DFT results

Compound & Case & Method & Remark & Energy of the molecule beside the bond before it reacts (relative to the free gas and the empty glass) [eV] \\
\hline
hydrogenated amorphous silicon carbonitride (SiCN:H) with 39% H (modelled as Si36N22C28H54) & reaction Si-CH3 + H2O → Si-OH + CH4 of one molecule with one Si-CH3 bond, at one 1.86 Å bond picked for a low transition state, with the attacked Si bonded to 3 N and 1 C, and the leaving C to 3 H and 1 Si at angles of 109°, 112° and 113° to the bond & rev-vdW-DF2 on r²SCAN+rVV10 geometries & not checked against measurements; the glass is a bond-switching model & -0.33 \\
OSG network (SiCOH) of composition Si$_{27}$C$_{18}$O$_{45}$H$_{54}$ with 1.5 silicon atoms per CH3 group & reaction Si-CH3 + NH3 → Si-NH2 + CH4 of one molecule with one Si-CH3 bond, at one 1.83 Å bond picked for a low transition state, with the attacked Si bonded to 3 O and 1 C, and the leaving C to 3 H and 1 Si at angles of 110°, 110° and 112° to the bond & r²SCAN on r²SCAN+rVV10 geometries & not checked against measurements; the glass is a bond-switching model & 0.51 \\